First-principles data

K3NaO2 in Pn-3m, at 4 GPa; r2SCAN meta-GGA; calculated smallest valence-to-conduction band gap at the same k-point: 2.215 eV
WMoSe4, sheet; DFT (PBE); VBM depth below vacuum: 5.0 eV
Y2In2AlN5 in Imm2, at 3 GPa; DFT (PBE); volume per atom: 13 Å³/atom
rhombohedral perovskite BiAlO3, at 2.5 GPa, started as P1; PBE0@PBE; calculated smallest valence-to-conduction band gap at the same k-point: 5.011 eV
MnSnO3 in R3c; DFT (PBE) (remark: doubtful: it includes the strain energy of another functional's geometry); heat of formation: -1.5 eV/atom
AlB5N3P3 in No. 38, at 6 GPa; r²SCAN+rVV10; calculated band gap: 0.0 eV
Ti3SeS2 in No. 187, +0.5% uniaxial strain along [0001]; DFT (PBE); volume per atom: 16 Å³/atom
GaAlN2 in No. 160; DFT (PBE); bulk elastic modulus: 182 GPa